Calculated properties

| Crystal | Symmetry | Case | Method | Remark | Calculated widest gap near the Fermi level [eV] | Calculated gap between filled and empty levels [eV] |
|---|---|---|---|---|---|---|
| Al4Ga2P3Sb3 | P-4m2, No. 115 | - | LC-ωPBE | doubtful: the k-mesh, or the interpolation on it, may be too coarse | 5.645 | 5.645 |
| Ba2Bi2O2Te3 | C2/m | neutral Te interstitial, 27-atom cell | DD-r2SCANH | - | 1.137 | 1.137 |